DFT results

| compound | symmetry | system | functional | remark | result |
|---|---|---|---|---|---|
| (101)-oriented alpha-cristobalite SiO2 with 4.9 Q3 Si-OH surface sites per nm² | - | loss peak (mostly the O-H stretch of weakly hydrogen-bonded OH bonded to Si; the lower in wavenumber of 2 such) in the infrared difference spectrum (after less before, reacting groups only, field normal to the surface, 20 cm-1 line width) of the step Mo(CO)6 → Mo(CO)5* + CO, 1.6 nm² cell | r2SCAN+rVV10 | such values missed their lab check in r2SCAN+rVV10; the product may have lower forms | harmonic wavenumber 3693 cm-1 |
| cubic Sc2O3 | Ia-3 | Zr on Sc's site next to interstitial H, charge 0, C1 symmetry, local vibrational mode: the highest of 3 | r2SCAN meta-GGA | - | harmonic wavenumber 1410 cm-1; harmonic wavenumber (80-site cell, one k-point) 1447 cm-1; harmonic wavenumber (D in place of the defect's H) 1011 cm-1 |
| hydroxylated hexagonal La2O3(0001) at a coverage of 10.0 OH per nm² | - | band of the bend of OH bonded to Hf and two La (the highest in wavenumber of 4 such; one mode per cell) at the reacting site before the step O-HfCl3* + H2O → O-HfCl2(OH)* + HCl (earlier: HfCl4 binds at O-H and loses Cl as HCl), 1.2 nm² cell | r2SCAN+rVV10 | such values missed their lab check in r2SCAN+rVV10; one of several forms of this termination | harmonic wavenumber 846 cm-1; harmonic wavenumber with D in place of H 615 cm-1 |
| amorphous InGaZnO4 with 6.9 OH per nm² | - | band of the C-C stretch of CH3 bonded to C (mixed with the rock of CH3 bonded to C; the higher in wavenumber of 2 such; one mode per cell) at the reacting site before the step O-AlMe(OiPr)* + H2O → O-Al(OH)(OiPr)* + CH4 (earlier: AlMe2(OiPr) monomer binds at O-H and loses Me as CH4), 1.2 nm² cell | rev-vdW-DF2 | such values missed their lab check in r2SCAN+rVV10; one small patch, and a learned potential made the glass | harmonic wavenumber 1129 cm-1 |